Computed values

Within DFT (r2SCAN), AgAl2 (space group Pmmn, #59) is found to have a colour CIELAB (L*) of 90, a colour CIELAB (a*) of 2, a colour CIELAB (b*) of -1 and a colour CIELAB (C*) of 3.
RbPbMoO5 (space group C2/c) was studied in DFT (r2SCAN), where its colour CIELAB (L*) equals 42, its colour CIELAB (a*) equals 23, its colour CIELAB (b*) equals -2 and its colour CIELAB (C*) equals 23.
Within r2SCAN+rVV10, CaAgSb (space group P63/mmc) is found to have a colour CIELAB (L*) of 78, a colour CIELAB (a*) of -2, a colour CIELAB (b*) of -3 and a colour CIELAB (C*) of 4.
Y2ScZrBi4 (space group P2/m, #10) was studied in r2SCAN+rVV10, where its colour CIELAB (L*) equals 72, its colour CIELAB (a*) equals 1, its colour CIELAB (b*) equals 2 and its colour CIELAB (C*) equals 2.
Pt2ZrAl (space group P63/mmc) was studied in DFT (r2SCAN), where its colour CIELAB (L*) equals 69, its colour CIELAB (a*) equals 0.00, its colour CIELAB (b*) equals -11 and its colour CIELAB (C*) equals 11.
Sc5Ni4Zn (space group P4/mmm, #123) was studied in DFT (r2SCAN), where its colour CIELAB (L*) equals 65, its colour CIELAB (a*) equals 3, its colour CIELAB (b*) equals -4 and its colour CIELAB (C*) equals 5.
Within DFT (r2SCAN), DyIr2Si2 (space group P4/nmm) is found to have a colour CIELAB (L*) of 76, a colour CIELAB (a*) of 1, a colour CIELAB (b*) of 5 and a colour CIELAB (C*) of 5.
La4IrNSe2 (space group P2/m) was studied in r2SCAN+rVV10, where its colour CIELAB (L*) equals 61, its colour CIELAB (a*) equals -1, its colour CIELAB (b*) equals -10 and its colour CIELAB (C*) equals 10.
ordered Hf0.5Zr0.5PdCuIn (space group P-4m2, #115) was studied in DFT (r2SCAN), where its colour CIELAB (L*) equals 70, its colour CIELAB (a*) equals 6, its colour CIELAB (b*) equals 4 and its colour CIELAB (C*) equals 8.
MnCr2MoO8 (space group Cmmm) was studied in r2SCAN+U, where its colour CIELAB (L*) equals 59, its colour CIELAB (a*) equals -1, its colour CIELAB (b*) equals 10 and its colour CIELAB (C*) equals 10.
Within r2SCAN+rVV10, gray As is found to have a colour CIELAB (L*) of 77, a colour CIELAB (a*) of -1, a colour CIELAB (b*) of -1 and a colour CIELAB (C*) of 1.
GeNbS2 (space group P63/mmc, #194) was studied in DFT (r2SCAN), where its colour CIELAB (L*) equals 71, its colour CIELAB (a*) equals 3, its colour CIELAB (b*) equals 1 and its colour CIELAB (C*) equals 3.